DFT results

Calculations on Al6MoO12 (space group R-3) with G0W0+BSE yield an exciton binding energy (lowest direct state) of 1.562 eV, an energy of the lowest optically active exciton of 3.796 eV and a n$_{BSE}$(589 nm) of 2.057.
Calculations on CsKUBr$_{6}$ (space group F$\bar{4}$3m) with PBEsol+SOC yield a largest on-site spin moment of 1.645 Bohr magnetons and a largest absolute orbital contribution to an atom's magnetic moment of 3.026 Bohr magnetons.
With PBEsol+DMFT, we obtain for Ni$_{3}$Ga$_{2}$Se$_{2}$ (space group R$\bar{3}$m) a long-time d-shell moment in the paramagnet (maximum over sites) of 0.082 Bohr magnetons, a max. d-shell μ$_{inst}$ of 1.000 Bohr magnetons and a QP mass enhancement of 1.301.
Calculations on ordered BaZn$_{3.5}$Cd$_{0.5}$ (space group P$\bar{4}$m2) (uniaxial [110] strain of +2%, laterally clamped) with r2SCAN yield a calculated E$_{gap}$ of 0.00 eV.